DFT results

compound & system & functional & remark & smallest-magnitude principal value of the ¹³C hyperfine tensor [MHz] & middle principal component of the carbon-13 HFC tensor (ordered by magnitude) [MHz] & A(¹³C) principal value (largest in magnitude) [MHz] & core polarisation term of the ¹³C isotropic HFCC [MHz] \\
\hline
cubic diamond (carbon) & substitutional Y atom, charge +2, spin 3/2, about C3v symmetry, nucleus: C with 4 C at 1.52 to 1.55 Å, 2.21 Å from the atom with the most spin, mean of 3 alike & hybrid DFT (HSE06) & the ground state is unsure & 7.10 & 7.28 & 12.0 & -1.24 \\